Ti adatom on freestanding monolayer buckled arsenene by HSE06 hybrid DFT (remark: such sites, shapes and spins missed their lab check) -> net spin moment (charge -1) 1 μB, distance from the Ti atom to its nearest neighbour, As (charge -1) 2.37 Å, Bader charge of the Ti atom (charge -1) 1.38 e
Zn_Ga defect in a free-standing GaS monolayer by HSE06 hybrid DFT (remark: such sites, shapes and spins missed their lab check) -> net spin moment (charge -1) 0.0 μB, distance from the Zn atom to its nearest neighbour, S (charge -1) 2.38 Å, Bader charge of the Zn atom (charge -1) 0.69 e